r²SCAN on HSE06 geometries run on o-hafnia (Pca21), defect pair of a C atom occupying an O lattice site and a N atom occupying an O lattice site (C_O–N_O), charge 0, spin 1/2, on the O site with 4 Hf at a mean 2.18 Å and the O site with 4 Hf at a mean 2.18 Å, about C1 symmetry, nucleus: O with 3 Hf at 2.01 to 2.26 Å, 2.59 Å from the atom with the most spin (remark: the electron may be partly the host's own; in a test radical the isotropic part was over 25% off the all-electron value) finished: isotropic ¹⁷O hyperfine coupling a = -12.9 MHz, axial ¹⁷O hyperfine coupling b (A∥ = a + 2b) = -4.46 MHz
r²SCAN on HSE06 geometries run on monoclinic zirconium dioxide, defect pair of a Sc atom occupying a Zr lattice site and a Sc atom occupying a Zr lattice site (Sc_Zr–Sc_Zr), charge -1, spin 1/2, about C1 symmetry, nucleus: O with 2 Zr at 2.02 to 2.05 Å and 1 Sc at 2.15 Å, 2.76 Å from the atom with the most spin (remark: this charge is never the stable one; in a test radical the isotropic part was over 25% off the all-electron value) finished: isotropic ¹⁷O hyperfine coupling a = -4.92 MHz, axial ¹⁷O hyperfine coupling b (A∥ = a + 2b) = -5.67 MHz
DD-PBE0 on HSE06 geometries run on α-aluminum oxide, defect pair of a Ca atom occupying an Al lattice site and the H interstitial (Ca_Al–H_i), charge -1, spin 1/2, about C1 symmetry, nucleus: O with 3 Al at 1.84 to 1.92 Å, 1 H at 2.00 Å and 1 Ca at 2.29 Å, 2.0 Å from the atom with the most spin (remark: this charge is never the stable one) finished: isotropic ¹⁷O hyperfine coupling a = -53.0 MHz, axial ¹⁷O hyperfine coupling b (A∥ = a + 2b) = -13.5 MHz, quadrupole coupling eQVzz/h of ¹⁷O = 3.31 MHz, net spin on the atom (in its Voronoi cell) = 0.073 electrons